When a (112)-oriented surface of MoSi2-type TaNi2 (NM calculation) is calculated with r²SCAN, the electron work function is 3.80 eV.

When NiAs-type ScTe in P63/mmc is calculated with r²SCAN, the ratio of the second-largest to the largest principal plasma energy is 0.73, the α_sol (flat surface) is 58 %, the T_vis (daylight, 10 nm thick film) is 62 %, the −ε′/ε″ (633 nm) is 0.00, the spectral reflectance at 633 nm is 31 % and the polarised reflectance contrast ΔR at 633 nm is 13 points.

We ran r²SCAN+U on Ca2Ge3O8 in C2/m and found that its relative weight of four-phonon processes in the scattering of heat-conducting phonons at 300 K (r2SCAN+U Boltzmann transport) is 5.8 % and its fraction of bulk lattice thermal conductivity retained at a grain size of 50 nm (300 K, r2SCAN+U) is 53.9 %.

We ran r²SCAN on SmAuGa3 in I4mm (remark: 4f moments left out) and found that its magnetic moment is 0.00 Bohr magnetons per atom.